Calculated properties

Ge2Si5C in Cm, (010) surface, 5.5 Å film / DFT-PBEsol (remark: doubtful: the cells may differ in a second way, such as a distortion that only some of them made, so their differences needn't come from the stated change) / γ_surf 1.07 J m-2
Ti3V2N4 in C2/m, (001)-oriented surface, 6.2-Å-thick slab / DFT-r2SCAN / nearest-neighbor distance averaged over all atoms 1.948 Å / vertical distance between the film's topmost and bottommost nuclei 4.425 Å / minimum distance between any two atoms 1.863 Å